{"formula": "NbScC₂", "sg": "R3̄m", "case": "under biaxial strain of -0.5% in the (0001) plane", "xc": "MACE-MPA-0 (machine-learned potential)", "volume [Å³ per atom]": 11.9}
{"formula": "SbBN₂", "sg": "R3m", "xc": "r2SCAN", "volume [Å³ per atom]": 10.6}
{"formula": "WZrC₂", "sg": "P6̄m2", "case": "-1.2% axial strain in the [11̄00] direction", "xc": "SevenNet-0 (machine-learned potential)", "volume [Å³ per atom]": 11.8}
{"formula": "NiAs-type BeTe", "sg": "P63/mmc", "xc": "GFN1-xTB (tight binding)", "volume [Å³ per atom]": 17.8}